Simulation summary

Ca₅P₈ (space group No. 12) was studied in r²SCAN+rVV10, where its shear modulus equals 43 GPa and its E-modulus equals 103 GPa. Ni₂HfO₄ (space group No. 227) was studied in r²SCAN+U, where its calculated smallest valence-to-conduction band separation at the same k-point equals 3.47 eV. Within the RPA on formation and cohesion (on r²SCAN's orbitals), Sc₄SbTe₄ (space group No. 87) is found to have a RPA energy of formation ΔEf of -1.24 eV/atom and an E_coh (RPA) of 4.28 eV/atom. BiScO₃ (space group No. 15) was studied in HSE, where its calculated smallest valence-to-conduction band separation at the same k-point equals 3.99 eV. TaRu3 (space group P-6m2) was studied in r²SCAN, where its density ρ equals 13.73 g/cm^3, its decomposition energy (negative if stable) equals 311 meV/atom, its atomization energy per atom equals 6.67 eV/atom and its density of states at the Fermi energy equals 0.95 per eV per atom. TiMoB₂ (space group No. 26) was studied in r²SCAN, where its volume equals 10 A^3/atom. Within r²SCAN+U, Li₄Ni₃Ti₃Nb₂O₁₆ (space group No. 8) is found to have an enthalpy of formation of -2.6 eV/atom. Within r²SCAN, the (001) surface plane of FeUO₄ (space group No. 60) is found to have a γ_surf of 1.1 J/m². Within r²SCAN, Li4RuH5 (space group I4/m) is found to have a magnetization M of 0.0 μB/atom. Within r²SCAN+DMFT at 600 K with a fixed double counting, paramagnetic, Hf₆NiAl₂ (space group No. 189) is found to have a charge gap of the paramagnetic DMFT solution of 0.0 eV, a mass renormalisation factor within DMFT of 1.01, a Sommerfeld parameter γ per f.u. in dynamical mean-field theory (DMFT) of 19.3 mJ/(mol K²), a largest instantaneous local magnetic moment along one axis from DMFT of 1.04 μ_B and a largest screened local moment along one axis from paramagnetic DMFT of 0.04 μ_B. Within HSE, Cs₂SiF₆ (space group No. 225) is found to have a calculated band-gap energy of 9.3 eV. Within a photovoltaic cell's simulation (drift-diffusion, with HSE06's gap and AMSET on r²SCAN's bands), beta-CdP₂ (space group No. 96) is found to have a photovoltaic efficiency η under lamplight of 5.33 %, a fill factor (FF) under the lamp of 80 %, a short-circuit current per unit incident power under lamp illumination of 65 mA/W and an open-circuit voltage under lamp illumination of 1.02 V. Within r²SCAN, the (101̄1) surface plane of Pt₃In₂ (space group No. 194) is found to have a workfunction of 4.6 eV. TiNb₂C₃ (space group No. 15) was studied in r²SCAN, where its magnetization M equals 0.0 μB/atom. Within r²SCAN+rVV10, RbSnS3 (space group P-1) is found to have a density ρ of 3.56 g/cm^3, a decomposition energy (negative if stable) of 9 meV/atom and an atomization energy per atom of 3.54 eV/atom. Within PBEsol+DMFT at 600 K with a fixed double counting, paramagnetic, Fe9Ga (space group P4/mmm) (double counting: fixed, bands: pbesol, kelvin: 600) is found to have a charge gap of the paramagnetic DMFT solution of 0.0 eV, a largest screened local moment along one axis from paramagnetic DMFT of 2.10 μ_B and a largest instantaneous local magnetic moment along one axis from DMFT of 2.50 μ_B.